Computed values

DFT-PBEsol predicts that SrHSeBr (No. 186) (remark: without LO-TO splitting) has an ω<sub>max</sub>(Γ) of 2361 cm⁻¹. DFT-PBEsol predicts that Cu5Co3PtNi (P4mm) has an enthalpy of formation of 0.14 eV/atom. PET-OMat-S (machine-learned potential) gives Pb<sub>3</sub>Cd<sub>2</sub>Se<sub>2</sub>Te<sub>3</sub> (No. 160) a G<sub>H</sub> of 15.06 GPa, a Hill Young's modulus E<sub>H</sub> of 40.58 GPa, an elastic constant C<sub>11</sub> of 63.36 GPa, an elastic constant C<sub>12</sub> of 35.51 GPa, an elastic constant C<sub>13</sub> of 34.59 GPa and an elastic constant C<sub>33</sub> of 62.85 GPa. DSH predicts that Na<sub>2</sub>LiWO<sub>3</sub>Cl<sub>3</sub> (No. 146) has a calculated electronic band gap of 6.28 eV.